DFT results

Task: estimate the HSE06 ΔSCF on r2SCAN geometries result for F on O's site next to S on O's site in monoclinic HfO2 (P21/c) (charge +1, on the O site with 3 Hf at 2.04 to 2.14 Å, atom: Hf with 5 O at 2.07 to 2.16 Å, 1 F at 2.32 Å and 1 S at 2.38 Å, 2.3 Å from the defect) (remark: such values missed their lab check, which had only other elements; the frozen core may make Hf's shifts 10 to 20% too large).
Answer: core-level Hf 4f binding-energy shift (relative to the perfect crystal) 0.20 eV